Calculated properties

[scalar-relativistic MP2] free pair of neutral boron and xenon atoms, lowest state found, E(AB) − E(A) − E(B) (remark: not checked against measurements): energy relative to the separated atoms at R = 1.2 Å = 31.35 eV, energy relative to the separated atoms at R = 1.3 Å = 21.16 eV, energy relative to the separated atoms at R = 1.4 Å = 14.31 eV, energy relative to the separated atoms at R = 1.5 Å = 9.748 eV, energy relative to the separated atoms at R = 1.6 Å = 6.712 eV, energy relative to the separated atoms at R = 1.8 Å = 3.318 eV
[scalar-relativistic ωB97M-V] an isolated pair of neutral Ni and Pt atoms, lowest electronic state found, relative to the separate atoms (remark: not checked against measurements): energy relative to the separated atoms at R = 0.8 Å = 431.0 eV, energy relative to the separated atoms at R = 0.9 Å = 255.0 eV
[scalar-relativistic r2SCAN] free pair of neutral hydrogen and bromine atoms, lowest state found, E(AB) − E(A) − E(B) (remark: not checked against measurements): energy relative to the separated atoms at R = 0.6 Å = 47.61 eV, energy relative to the separated atoms at R = 0.7 Å = 26.20 eV, energy relative to the separated atoms at R = 0.8 Å = 13.28 eV, energy relative to the separated atoms at R = 0.9 Å = 5.531 eV, energy relative to the separated atoms at R = 1 Å = 0.944 eV, energy relative to the separated atoms at R = 1.1 Å = -1.694 eV
[scalar-relativistic CCSD(T)] free pair of neutral manganese and palladium atoms, lowest state found, E(AB) − E(A) − E(B) (remark: not checked against measurements): energy relative to the separated atoms at R = 0.7 Å = 553.2 eV, energy relative to the separated atoms at R = 0.8 Å = 317.4 eV, energy relative to the separated atoms at R = 0.9 Å = 190.1 eV, energy relative to the separated atoms at R = 1 Å = 116.9 eV, energy relative to the separated atoms at R = 1.1 Å = 72.39 eV, energy relative to the separated atoms at R = 1.2 Å = 45.12 eV
[scalar-relativistic ωB97M-V] free pair of neutral manganese and niobium atoms, lowest state found, E(AB) − E(A) − E(B) (remark: not checked against measurements): energy relative to the separated atoms at R = 0.25 Å = 10463.8 eV, energy relative to the separated atoms at R = 0.3 Å = 6893.9 eV, energy relative to the separated atoms at R = 0.35 Å = 4586.5 eV, energy relative to the separated atoms at R = 0.4 Å = 3189.8 eV, energy relative to the separated atoms at R = 0.45 Å = 2289.0 eV, energy relative to the separated atoms at R = 0.5 Å = 1673.2 eV
[scalar-relativistic CCSD(T)] free pair of neutral scandium and tin atoms, lowest state found, E(AB) − E(A) − E(B) (remark: not checked against measurements): energy relative to the separated atoms at R = 1.3 Å = 50.84 eV, energy relative to the separated atoms at R = 1.4 Å = 34.33 eV, energy relative to the separated atoms at R = 1.5 Å = 22.86 eV, energy relative to the separated atoms at R = 1.6 Å = 15.14 eV, energy relative to the separated atoms at R = 1.8 Å = 6.310 eV, energy relative to the separated atoms at R = 2 Å = 2.151 eV
[scalar-relativistic Hartree-Fock] free pair of neutral fluorine and cadmium atoms, lowest state found, E(AB) − E(A) − E(B) (remark: not checked against measurements): energy relative to the separated atoms at R = 0.2 Å = 8081.1 eV, energy relative to the separated atoms at R = 0.25 Å = 4981.4 eV, energy relative to the separated atoms at R = 0.3 Å = 3256.6 eV, energy relative to the separated atoms at R = 0.35 Å = 2249.4 eV, energy relative to the separated atoms at R = 0.4 Å = 1619.4 eV, energy relative to the separated atoms at R = 0.45 Å = 1183.2 eV
[scalar-relativistic MP2] free pair of neutral nickel and indium atoms, lowest state found, E(AB) − E(A) − E(B) (remark: not checked against measurements): energy relative to the separated atoms at R = 0.8 Å = 382.2 eV, energy relative to the separated atoms at R = 0.9 Å = 240.7 eV, energy relative to the separated atoms at R = 1 Å = 153.3 eV, energy relative to the separated atoms at R = 1.1 Å = 97.73 eV, energy relative to the separated atoms at R = 1.2 Å = 60.99 eV, energy relative to the separated atoms at R = 1.3 Å = 37.29 eV
[scalar-relativistic Hartree-Fock] an isolated pair of neutral Mn and Se atoms, lowest electronic state found, relative to the separate atoms (remark: not checked against measurements): energy relative to the separated atoms at R = 1.2 Å = 48.00 eV, energy relative to the separated atoms at R = 1.3 Å = 31.78 eV, energy relative to the separated atoms at R = 1.4 Å = 21.29 eV, energy relative to the separated atoms at R = 1.5 Å = 13.83 eV, energy relative to the separated atoms at R = 1.6 Å = 8.679 eV, energy relative to the separated atoms at R = 1.8 Å = 2.810 eV
[scalar-relativistic PBE0] an isolated pair of neutral Fe and Pd atoms, lowest electronic state found, relative to the separate atoms (remark: not checked against measurements): energy relative to the separated atoms at R = 1.3 Å = 28.27 eV, energy relative to the separated atoms at R = 1.4 Å = 17.42 eV, energy relative to the separated atoms at R = 1.5 Å = 10.17 eV, energy relative to the separated atoms at R = 1.6 Å = 5.354 eV, energy relative to the separated atoms at R = 1.8 Å = 0.371 eV, energy relative to the separated atoms at R = 2 Å = -1.447 eV
[scalar-relativistic LDA] isolated neutral F–F diatomic system, lowest state found, E(AB) − E(A) − E(B) (remark: not checked against measurements): energy relative to the separated atoms at R = 1.3 Å = -3.224 eV
[scalar-relativistic CCSD(T)] free pair of neutral calcium and tin atoms, lowest state found, E(AB) − E(A) − E(B) (remark: not checked against measurements): energy relative to the separated atoms at R = 0.7 Å = 595.6 eV, energy relative to the separated atoms at R = 0.8 Å = 368.0 eV, energy relative to the separated atoms at R = 0.9 Å = 240.0 eV, energy relative to the separated atoms at R = 1 Å = 162.3 eV, energy relative to the separated atoms at R = 1.1 Å = 112.1 eV, energy relative to the separated atoms at R = 1.2 Å = 77.40 eV
[scalar-relativistic r2SCAN] free pair of neutral hydrogen and mercury atoms, lowest state found, E(AB) − E(A) − E(B) (remark: not checked against measurements): energy relative to the separated atoms at R = 1.3 Å = 1.127 eV, energy relative to the separated atoms at R = 1.4 Å = 0.211 eV, energy relative to the separated atoms at R = 1.5 Å = -0.302 eV, energy relative to the separated atoms at R = 1.6 Å = -0.560 eV
[scalar-relativistic ωB97M-V] an isolated pair of neutral La and Ta atoms, lowest electronic state found, relative to the separate atoms (remark: not checked against measurements; lacks spin-orbit coupling, which matters here): energy relative to the separated atoms at R = 1.1 Å = 193.1 eV, energy relative to the separated atoms at R = 1.2 Å = 124.7 eV, energy relative to the separated atoms at R = 1.3 Å = 80.26 eV, energy relative to the separated atoms at R = 1.4 Å = 51.24 eV, energy relative to the separated atoms at R = 1.5 Å = 31.70 eV, energy relative to the separated atoms at R = 1.6 Å = 18.92 eV
[scalar-relativistic LDA] free pair of neutral nitrogen and aluminum atoms, lowest state found, E(AB) − E(A) − E(B) (remark: not checked against measurements): energy relative to the separated atoms at R = 0.3 Å = 974.6 eV, energy relative to the separated atoms at R = 0.35 Å = 675.0 eV, energy relative to the separated atoms at R = 0.4 Å = 476.1 eV, energy relative to the separated atoms at R = 0.45 Å = 342.1 eV, energy relative to the separated atoms at R = 0.5 Å = 250.5 eV, energy relative to the separated atoms at R = 0.6 Å = 142.0 eV
[scalar-relativistic r2SCAN] free pair of neutral helium and gold atoms, lowest state found, E(AB) − E(A) − E(B) (remark: not checked against measurements): energy relative to the separated atoms at R = 1.4 Å = 3.096 eV, energy relative to the separated atoms at R = 1.5 Å = 2.071 eV, energy relative to the separated atoms at R = 1.6 Å = 1.433 eV, energy relative to the separated atoms at R = 1.8 Å = 0.753 eV, energy relative to the separated atoms at R = 2 Å = 0.427 eV, energy relative to the separated atoms at R = 2.2 Å = 0.245 eV
[scalar-relativistic PBE0] free pair of neutral silicon and arsenic atoms, lowest state found, E(AB) − E(A) − E(B) (remark: not checked against measurements): energy relative to the separated atoms at R = 0.5 Å = 927.6 eV, energy relative to the separated atoms at R = 0.6 Å = 530.4 eV, energy relative to the separated atoms at R = 0.7 Å = 303.1 eV, energy relative to the separated atoms at R = 0.8 Å = 181.5 eV, energy relative to the separated atoms at R = 0.9 Å = 114.3 eV, energy relative to the separated atoms at R = 1 Å = 74.55 eV
[scalar-relativistic r2SCAN] free pair of neutral sodium and magnesium atoms, lowest state found, E(AB) − E(A) − E(B) (remark: not checked against measurements): energy relative to the separated atoms at R = 0.35 Å = 906.5 eV, energy relative to the separated atoms at R = 0.4 Å = 645.2 eV, energy relative to the separated atoms at R = 0.45 Å = 475.5 eV, energy relative to the separated atoms at R = 0.5 Å = 362.9 eV, energy relative to the separated atoms at R = 0.6 Å = 234.2 eV, energy relative to the separated atoms at R = 0.7 Å = 155.8 eV
[scalar-relativistic LDA] free pair of neutral hydrogen and titanium atoms, lowest state found, E(AB) − E(A) − E(B) (remark: not checked against measurements): energy relative to the separated atoms at R = 1.2 Å = -0.319 eV, energy relative to the separated atoms at R = 1.3 Å = -1.490 eV, energy relative to the separated atoms at R = 1.4 Å = -2.246 eV
[scalar-relativistic MP2] free pair of neutral arsenic and barium atoms, lowest state found, E(AB) − E(A) − E(B) (remark: not checked against measurements): energy relative to the separated atoms at R = 0.7 Å = 889.2 eV, energy relative to the separated atoms at R = 0.8 Å = 538.1 eV, energy relative to the separated atoms at R = 0.9 Å = 336.3 eV, energy relative to the separated atoms at R = 1 Å = 219.5 eV, energy relative to the separated atoms at R = 1.1 Å = 147.8 eV, energy relative to the separated atoms at R = 1.2 Å = 101.0 eV
[scalar-relativistic PBE0] an isolated pair of neutral C and O atoms, lowest electronic state found, relative to the separate atoms (remark: not checked against measurements): energy relative to the separated atoms at R = 0.25 Å = 744.2 eV, energy relative to the separated atoms at R = 0.3 Å = 507.4 eV, energy relative to the separated atoms at R = 0.35 Å = 365.9 eV, energy relative to the separated atoms at R = 0.4 Å = 268.7 eV, energy relative to the separated atoms at R = 0.45 Å = 194.0 eV, energy relative to the separated atoms at R = 0.5 Å = 136.7 eV
[scalar-relativistic ωB97M-V] free pair of neutral niobium and rhenium atoms, lowest state found, E(AB) − E(A) − E(B) (remark: not checked against measurements; lacks spin-orbit coupling, which matters here): energy relative to the separated atoms at R = 1.1 Å = 129.6 eV, energy relative to the separated atoms at R = 1.2 Å = 76.15 eV, energy relative to the separated atoms at R = 1.3 Å = 43.36 eV, energy relative to the separated atoms at R = 1.4 Å = 23.24 eV, energy relative to the separated atoms at R = 1.5 Å = 11.09 eV, energy relative to the separated atoms at R = 1.6 Å = 4.009 eV
[scalar-relativistic MP2] isolated neutral Pt–Pt diatomic system, lowest state found, E(AB) − E(A) − E(B) (remark: not checked against measurements; lacks spin-orbit coupling, which matters here): energy relative to the separated atoms at R = 2 Å = -2.055 eV, energy relative to the separated atoms at R = 2.2 Å = -3.523 eV
[scalar-relativistic r2SCAN] an isolated pair of neutral C and Si atoms, lowest electronic state found, relative to the separate atoms (remark: not checked against measurements): energy relative to the separated atoms at R = 0.7 Å = 85.89 eV, energy relative to the separated atoms at R = 0.8 Å = 54.95 eV, energy relative to the separated atoms at R = 0.9 Å = 34.86 eV, energy relative to the separated atoms at R = 1 Å = 20.81 eV, energy relative to the separated atoms at R = 1.1 Å = 11.06 eV, energy relative to the separated atoms at R = 1.2 Å = 4.584 eV